DFT results

DFT-r2SCAN predicts that KAg4F4 (space group I4/m) has an E_form of -1.48 eV atom⁻¹.
DFT-r2SCAN predicts that CsRhF4 (space group I4/mcm) has a cell volume per atom of 16.5 A^3/atom.
DFT-r2SCAN gives LiThMnSi2 (space group P42/mmc) a highest magnetic moment on any atom of 3.48 μB, a saturation magnetic polarisation Js of 0.44 T, an absolute DOS spin polarization at EF of 17 % and a ferromagnetic stabilization energy relative to the lowest competing magnetic order of 53 meV per magnetic atom.
GW (G0W0 from HSE06) gives NaBa2VO4(O2) (space group I4/mcm) a computed bandgap of 4.91 eV.